DFT results

## surface-hydroxylated m-HfO2(-111) (2.3 OH_t and 2.3 OH_br per nm²), surface Hf atom (bonded to 6 O, and to O of the adsorbate; 1.8 Å below the adsorbate-free surface's top heavy atom; one of 2 alike) beside the adsorbed product of the step OH* + MeSO3H → O3SMe* + H2O, at a coverage of 0.76/nm²
r2SCAN on r2SCAN+rVV10 geometries results
remark: the product may have lower forms
Hf Bader charge (ground state): 2.67 e
final-state Bader charge of Hf, including the core-hole charge: 2.82 e